At the r²SCAN on HSE06 geometries level, interstitial H in rutile TiO2 (P42/mnm) (charge 0, spin 1/2, about C1 symmetry, nucleus: Ti with 6 O at 1.88 to 2.02 Å, 2.83 Å from the atom with the most spin) (remark: hardly checked against measurements for such a metal; the orbital term is left out, and may be large; in a test radical the isotropic part was over 25% off the all-electron value) shows an axial component of the ⁴⁷Ti hyperfine tensor, (A∥ − a_iso)/2 of -2.25 MHz.

According to PBEsol on HSE06 geometries, a titanium atom occupying a hafnium lattice site (Ti_Hf) in ordered Hf₀.₅Zr₀.₅O₂ (Pc, #7) (polar orthorhombic phase, Hf and Zr in alternate (001) planes, charge +1, spin 1/2, about C1 symmetry, nucleus: Ti with 7 O at 1.89 to 2.30 Å, part of the defect, 2.14 Å from the atom with the most spin) (remark: transition-metal guests' couplings missed their lab check; a lower, rearranged state exists; the orbital term is left out, and may be large) has an axial component of the ⁴⁷Ti hyperfine tensor, (A∥ − a_iso)/2 of -0.10 MHz.

According to DD-PBE0 on HSE06 geometries, a titanium atom occupying a hafnium lattice site (Ti_Hf) in monoclinic hafnium oxide (charge +1, spin 1/2, about C1 symmetry, nucleus: Ti with 7 O at 1.88 to 2.24 Å, part of the defect, 2.07 Å from the atom with the most spin) (remark: transition-metal guests' couplings missed their lab check; the orbital term is left out, and may be large) has an axial component of the ⁴⁷Ti hyperfine tensor, (A∥ − a_iso)/2 of -0.27 MHz.

At the PBEsol on HSE06 geometries level, a titanium atom occupying a silicon lattice site (Ti_Si) in 4H-silicon carbide (P6₃mc, #186) (4H polytype, charge -1, spin 1/2, on the quasi-cubic site of Si, about C1 symmetry, nucleus: Ti with 4 C at 2.02 to 2.12 Å, part of the defect and with the most spin) (remark: transition-metal guests' couplings missed their lab check; not fully relaxed; sensitive to the k-mesh; the orbital term is left out, and may be large) shows an axial component of the ⁴⁷Ti hyperfine tensor, (A∥ − a_iso)/2 of 8.42 MHz.